DFT results

HSE06 gives Am4AsP3 (space group Pm-3m) (remark: doubtful: it includes the strain energy of another functional's geometry) an excess enthalpy over a mechanical mixture of Fm-3m AmP and Fm-3m AmAs of 8.124 meV atom⁻¹.